1. TaW3S2Se6 [P-6m2]: rVV10 DOS within ~0.4 eV of EF 0.188 states/eV per atom
2. CaIrRu [Imma]: HSE06 theoretical energy band gap 0.0 eV